First-principles data

* Ca₅VO₆ (#12): DFT (r2SCAN) mean atomic volume 13 A^3/atom